Calculated properties

Crystal  Space group  System  Functional  Remark  Result
(10-10) surface of AlN with one NH₂ group bonded to each outermost aluminum and one hydrogen atom to each outermost nitrogen  -  band of the Al-N stretch of NH2 bonded to Al (mixed with the motion of the slab's own bonds; 5 modes per cell) at the reacting site before the step N-H* + N-Hf(NH2)3* → (N)2Hf(NH2)2* + NH3 (earlier: HfCl4 binds at N-H and loses Cl as HCl, then NH3 replaces the grafted group's Cl with NH2, releasing HCl (three times)), lateral cell size 0.9 nm²  GGA-PBEsol  not checked against measurements; another conformer than in r2SCAN+rVV10; rough, from few k-points  per-cell infrared absorption intensity summed over x and y in the surface plane 370 km/mol
cubic SrTiO3  Pm-3m  Se on O's site  HSE06  a further charge may be stable  highest stable charge state 4 e; lowest stable charge state 0.00 e
gaseous SnOCl  -  name: chlorooxotin  binary-encounter-Bethe (BEB) theory on G0W0 levels//ωB97X-D3(BJ)  not checked against measurements  Maxwell-averaged electron ionisation rate coefficient ⟨σv⟩ at T_e = 2 eV 2.2e-16 m³/s; Maxwell-averaged electron ionisation rate coefficient ⟨σv⟩ at T_e = 3 eV 2e-15 m³/s; Maxwell-averaged electron ionisation rate coefficient ⟨σv⟩ at T_e = 5 eV 1.3e-14 m³/s; Maxwell-averaged electron ionisation rate coefficient ⟨σv⟩ at T_e = 10 eV 6.6e-14 m³/s
amorphous Ga-Zn oxide (Ga:Zn = 5:1)  -  O atom (neighbours Ga at 1.83 Å (which has 4 O), Ga at 1.93 Å (4 O), Ga at 2.13 Å (5 O), Zn at 2.24 Å (4 O)), defect-free, quenched sample 1, 1 eV broadening, energy scale calibrated to ZnO's measured peak  r2SCAN with a full core hole  such values missed their lab check; a learned potential made the glass  O K-edge absorption onset at a cross section of 0.25 Mb 532.88 eV; O K-edge XAS centroid (528–548 eV) 538.76 eV; position of the 1st of 3 absorption peaks at the O K edge 534.7 eV; photon energy of O K-edge absorption peak 2 of 3 538.3 eV; energy position of peak 3 of 3 in the O K-edge absorption spectrum 544.4 eV
pristine copper (111) substrate  -  C atom (bonded to 3 H and Cl) of intact adsorbed CH3Cl, θ = 1.14 nm⁻²  RPBE ΔSCF on r2SCAN+rVV10 geometries  not checked against measurements  ΔBE(C 1s) vs. C bonded to 3 H and Cl in CH₃Cl(g) (adsorbate-free surface work function added) -2.12 eV
amorphous HfO2 with 6.7 F per nm²  -  surface Hf atom (bonded to 5 O and F, and to Cl of the adsorbate; 3.3 Å below the adsorbate-free surface's top heavy atom) beside intact adsorbed BCl3, coverage 0.84 per nm²  PBEsol ΔSCF on r2SCAN+rVV10 geometries  its lab check passed, but had no case like this; one small patch, and a learned potential made the glass; the surface is metastable, as it has a lower form; its calibration, in a metal, may not carry over; less sure for a transition metal in a compound  Hf 4f7/2 core ionization energy (relative to the vacuum level of the surface with no adsorbate, calibrated using one experimental peak) 22.32 eV
F dopant at the O site of amorphous In-Zn-O with cation ratio In:Zn = 1:1  -  O site originally coordinated by three Zn at 1.92, 1.96 and 2.04 Å and one In at 2.21 Å  HISS  a learned potential made the glass; not checked against measurements; one site in one model; includes a lasting rearrangement of the glass  Fermi level, counted upwards from the conduction band minimum, at which the ion takes two electrons and parts into a neutral O vacancy and a distant ion (charge +1) 0.74 eV
the reaction cyclo[C(CHCH2)CHCHCHCH]* → cyclo[C(CCH2)CHCHCHCH]* + H* on Ni-terminated δ-Ni2Si(100) (axes b < a < c) precovered with 15.3 Si per nm²  -  1.05 nm² cell  harmonic transition-state theory on rev-vdW-DF2  this method missed its lab check on clean surfaces' barriers; the barrier may be too high, as the path starts above the reactants' lowest state  log10 k_f(200 °C) in s⁻¹ -3.7; log10 k_f(300 °C) in s⁻¹ -0.8; log10 k_f(400 °C) in s⁻¹ 1.3
4H-SiC (11-20), clean  -  Hf atom (bonded to 4 Cl, and to C of the surface) of intact adsorbed HfCl4, θ = 0.93 nm⁻²  r2SCAN ΔSCF on r2SCAN+rVV10 geometries  not checked against measurements; less sure, as electrons probably drifted into a level that the hole pulls down; less sure for a transition metal in a compound  Hf 4f7/2 core-level shift with respect to Hf bound to 4 Cl atoms in gaseous HfCl₄ -1.64 eV; Hf 4f7/2 final-state shift (screening part only) vs. Hf bonded to 4 Cl in HfCl₄(g) -1.89 eV
hydroxylated (101) face of α-cristobalite SiO₂ with 4.9 OH nm⁻² present as single silanols  -  band of the O-H stretch of weakly hydrogen-bonded OH bonded to Al and Si (one mode per cell) at the reacting site before the step Al-O-H* + Hf(NMe2)4 → Al-O-Hf(NMe2)3* + HNMe2 (earlier: AlMe3 monomer binds at O-H and loses Me as CH4, then H2O replaces the grafted group's Me with OH, releasing CH4 (twice)), lateral cell size 1.6 nm²  r2SCAN+rVV10  not checked against measurements  IR intensity per cell from the dynamic dipole normal to the surface 3.4 km/mol
BN  F-43m  Cr on B's site, charge +1, spin 1, about Td symmetry, nucleus: N with 3 B at 1.56 Å and 1 Cr at 1.77 Å, 1.77 Å from the atom with the most spin, mean of 4 alike  DD-PBE0 on HSE06 geometries  -  isotropic hyperfine parameter A_iso of ¹⁴N -4.21 MHz; nitrogen-14 anisotropic hyperfine parameter (A∥ − a)/2 -1.08 MHz; ¹⁴N NQCC -0.53 MHz; atomic spin population (Voronoi partitioning) -0.016 electrons
β-Si₃N₄(0001) functionalized with NH₂ at 6.0/nm² and NH at 6.0/nm²  -  band of the antisymmetric N-H stretch of weakly hydrogen-bonded NH2 bonded to Si (5 modes per cell) at the reacting site before the step N-MoF5* + NH3 → N-MoF4(NH2)* + HF (earlier: MoF6 binds at N-H and loses F as HF; one surface proton had also moved), lateral cell size 1.5 nm²  r2SCAN+rVV10  such values missed their lab check in r2SCAN+rVV10  intensity-weighted centroid of the harmonic frequencies 3607 cm^-1; harmonic wavenumber ν̃ of the deuterated analogue (D instead of H) 2658 cm^-1